First-principles data

compound  space group  functional  result
Pd2Au2Zn5  No. 2  DFT-r2SCAN  average Pd Bader charge -0.45 e; average Au Bader charge -0.61 e; average Zn Bader charge 0.42 e
Sc6Cu5In  Cmmm  DFT-r2SCAN  average Sc Bader charge 1.48 e; average Cu Bader charge -1.49 e; average In Bader charge -1.43 e
SrPdF6  R-3  DFT-r2SCAN  average Sr Bader charge 1.78 e; average Pd Bader charge 1.89 e; average F Bader charge -0.61 e
Sc7In  Fm-3m  DFT-r2SCAN  average In Bader charge -2.45 e
Rb3IO4  No. 44  DFT-r2SCAN  average Rb Bader charge 0.85 e; average I Bader charge 2.48 e; average O Bader charge -1.26 e
Mg2Hf3Zr2  No. 65  DFT-r2SCAN  average Mg Bader charge 0.32 e; average Hf Bader charge 0.01 e; average Zr Bader charge -0.34 e
Ni2As  No. 36  DFT-r2SCAN  average Ni Bader charge 0.12 e; average As Bader charge -0.24 e
Ca2YAl  No. 99  DFT-r2SCAN  average Ca Bader charge 1.08 e; average Y Bader charge 0.07 e; average Al Bader charge -2.23 e
Sc2MgAg3  No. 164  DFT-r2SCAN  average Sc Bader charge 1.55 e; average Mg Bader charge 1.53 e; average Ag Bader charge -1.54 e
LiSr4Tl3  No. 166  DFT-r2SCAN  average Li Bader charge 0.82 e; average Sr Bader charge 1.25 e; average Tl Bader charge -1.94 e
Y2MnCo  R3m  r2SCAN+rVV10  average Y Bader charge 1.14 e; average Mn Bader charge -0.71 e; average Co Bader charge -1.58 e
Na4MgNi4O10  No. 1  r2SCAN+U  average Na Bader charge 0.87 e; average Mg Bader charge 1.74 e; average Ni Bader charge 1.47 e; average O Bader charge -1.11 e
Zr2Fe2Al  Cmmm  DFT-r2SCAN  average Zr Bader charge 1.26 e; average Fe Bader charge -1.09 e; average Al Bader charge -0.34 e
Sc3(SeO3)4F  P63  DFT-r2SCAN  average Sc Bader charge 2.19 e; average Se Bader charge 2.13 e; average O Bader charge -1.19 e; average F Bader charge -0.81 e
K2ThBr2Cl4  I4/mmm  r2SCAN+rVV10  average K Bader charge 0.90 e; average Th Bader charge 2.52 e; average Br Bader charge -0.71 e; average Cl Bader charge -0.73 e
Y2S3  No. 206  r2SCAN+rVV10  average Y Bader charge 2.05 e; average S Bader charge -1.37 e